Compound & Symmetry & System & Functional & Remark & Result \\
\hline
Pd2Si & P-62m & Ni migration by the vacancy mechanism, on Pd's site, paired with a vacancy of Pd, rich limits set by the pure elements or spontaneous vacancies, ignoring other compounds & optB86b-vdW on r2SCAN geometries & the same calculation in r2SCAN missed its lab check; diffusion in real samples may be far faster & Pd-rich activation energy for diffusion via equilibrium vacancies 2.78 eV; Si-rich activation energy for diffusion via equilibrium vacancies 1.77 eV \\
ZrB$_2$ (zirconium diboride) & P6/mmm, No. 191 & vacancy-mediated migration of Cr, Zr sublattice, paired with V_Zr, rich limits at the elemental references or the onset of spontaneous vacancy formation, other compounds not considered & optB86b-vdW on r2SCAN geometries & the same calculation in r2SCAN missed its lab check; may not be converged with the cell's size; diffusion in real samples may be far faster & Zr-rich activation energy for diffusion via equilibrium vacancies 10.26 eV; B-rich activation energy for diffusion via equilibrium vacancies 7.10 eV \\
TaN (tantalum mononitride) & P$\bar{6}$2m, No. 189 & vacancy-mediated migration of Zn, Ta sublattice, paired with V_Ta, rich limits at the elemental references or the onset of spontaneous vacancy formation, other compounds not considered & RPBE on r2SCAN geometries & the same calculation in r2SCAN missed its lab check; may not be converged with the cell's size; diffusion in real samples may be far faster & Ta-rich activation energy for diffusion via equilibrium vacancies 5.98 eV; N-rich activation energy for diffusion via equilibrium vacancies 4.02 eV \\
AlOs & Pm$\bar{3}$m, No. 221 & vacancy-mediated migration of W, initial W substitution on the Os sublattice with an Os vacancy, most stable pair places W on an Al site, chemical-potential bounds set by the pure elements or zero vacancy formation energy, no other compounds considered & DFT (r2SCAN) & this method missed its lab check; may not be converged with the cell's size; an upper bound; diffusion in real samples may be far faster & Os-rich activation energy for diffusion via equilibrium vacancies 3.95 eV; Al-rich activation energy for diffusion via equilibrium vacancies 3.06 eV \\
Mo$_2$C (dimolybdenum carbide) & Pbcn, No. 60 & vacancy-mediated migration of Mg, on the Mo site, paired with a V_Mo, axes a < c < b, rich limits from the pure elements or spontaneous vacancy formation, competing phases ignored & PBEsol on r2SCAN geometries & the same calculation in r2SCAN missed its lab check; diffusion in real samples may be far faster & Mo-rich activation energy for diffusion via equilibrium vacancies 5.68 eV; C-rich activation energy for diffusion via equilibrium vacancies 5.38 eV \\
TiRu & Pm$\bar{3}$m, No. 221 & vacancy-mediated migration of La, initial La substitution on the Ru sublattice with an Ru vacancy, most stable pair places La on a Ti site, chemical-potential bounds set by the pure elements or zero vacancy formation energy, no other compounds considered & optB86b-vdW on r2SCAN geometries & the same calculation in r2SCAN missed its lab check; a structure wasn't relaxed in its final electronic state; may not be converged with the cell's size; an upper bound; diffusion in real samples may be far faster & Ru-rich activation energy for diffusion via equilibrium vacancies 5.79 eV; Ti-rich activation energy for diffusion via equilibrium vacancies 4.27 eV \\
MoC & P-6m2 & Os migration by the vacancy mechanism, on C's site, paired with a vacancy of C, rich limits set by the pure elements or spontaneous vacancies, ignoring other compounds & DFT (r2SCAN) & this method missed its lab check; diffusion in real samples may be far faster & Mo-rich activation energy for diffusion via equilibrium vacancies 3.62 eV; C-rich activation energy for diffusion via equilibrium vacancies 4.05 eV \\
CuAl$_2$ (copper dialuminide) & I4/mcm, No. 140 & vacancy-mediated migration of Bi, Al sublattice, paired with V_Al, rich limits at the elemental references or the onset of spontaneous vacancy formation, other compounds not considered & RPBE on r2SCAN geometries & the same calculation in r2SCAN missed its lab check; an upper bound; diffusion in real samples may be far faster & Cu-rich activation energy for diffusion via equilibrium vacancies 1.46 eV; Al-rich activation energy for diffusion via equilibrium vacancies 1.69 eV \\
WC (tungsten carbide) & P$\bar{6}$m2, No. 187 & vacancy-mediated migration of vanadium, W sublattice, paired with V_W, rich limits at the elemental references or the onset of spontaneous vacancy formation, other compounds not considered & PBEsol on r2SCAN geometries & the same calculation in r2SCAN missed its lab check; diffusion in real samples may be far faster & W-rich activation energy for diffusion via equilibrium vacancies 10.42 eV; C-rich activation energy for diffusion via equilibrium vacancies 9.93 eV \\
Zr (zirconium) & P6$_3$/mmc, No. 194 & vacancy-mediated migration of Bi, substitutional on the Zr site, paired with V_Zr & RPBE on r2SCAN geometries & the same calculation in r2SCAN missed its lab check on differences between solutes & activation energy of diffusion with equilibrium vacancies 2.49 eV; activation energy of diffusion at a fixed vacancy concentration 0.44 eV \\